Compound, Case, Method, Remark, Result
vacuum-separated Hf0.5Zr0.5O2 (100) slab containing 6 cation planes and constructed from the non-centrosymmetric orthorhombic structure (space group Pca2_1), "polar axis c, Hf and Zr in alternate planes, 1×2 cell, bare, doped with 1 N for O and 1 F for O per 51 Å² cell, dopants in the outermost cation layer at the face with the lower vacuum level before doping", r2SCAN+rVV10, not checked against measurements; the doped film is only metastable, mean cation CN of N 4; average N–ligand distance in the first coordination shell 2.160 angstrom; mean QTAIM charge of N -1.68 e; mean cation CN of F 2; average F–ligand distance in the first coordination shell 2.250 angstrom; mean QTAIM charge of F -0.79 e
"free-standing ZrO2 slab (parent phase: tetragonal P42/nmc, orientation: (101), cation layers: 6)", "indexed on a 3.6 × 3.6 × 5.2 Å cell, with 2 H2O taken up on each face, doped with 2 N for O and 1 O vacancy per 45 Å² cell, dopants in the middle layers", r2SCAN+rVV10, not checked against measurements, mean cation CN of N 4; average N–ligand distance in the first coordination shell 2.150 angstrom; mean QTAIM charge of N -1.69 e; min. V_O–N spacing 4.37 angstrom; N–N nearest-neighbour separation 3.60 angstrom; shortest distance from O vacancy to N 2.29 Å